First-principles data

1. amorphous In-Ga-Zn oxide (In:Ga:Zn = 2:3:1), Ga atom (neighbours O at 1.83, 1.90, 1.90, 1.98 and 2.02 Å; nearest metal Ga at 2.77 Å; 2.55 Å from the defect) at interstitial H (charge +1; as a hydroxyl; nearest metals Ga at 2.5 Å, Ga at 2.6 Å, Ga at 2.6 Å, Zn at 2.7 Å and In at 2.8 Å): r2SCAN ΔSCF (remark: not checked against measurements; a learned potential made the glass; without the cell's charged background, about 0.2 eV higher per unit of positive charge) XPS chemical shift ΔE$_{b}$ of the Ga 2p level relative to its mean in the defect-free film -0.20 eV